{"formula": "TiSiO4", "sg": "P-6m2", "xc": "DFT-PBE", "remark": "doubtful", "reciprocal of the direction-averaged inverse hole effective mass [m_0]": 1.637}
{"formula": "Ca3Pb", "sg": "Pm-3m", "case": "+1.6% uniaxial strain along [001]", "xc": "DFT-PBE", "calculated Eg [eV]": 0.00}
{"formula": "vacancy-ordered double perovskite Cs2SnCl6", "xc": "DFT-r2SCAN", "remark": "doubtful", "reciprocal of the direction-averaged inverse hole effective mass [m_0]": 1.921}
{"formula": "MgZnBr4", "sg": "Cmmm", "xc": "RPBE", "ΔHf [eV atom⁻¹]": -1.19}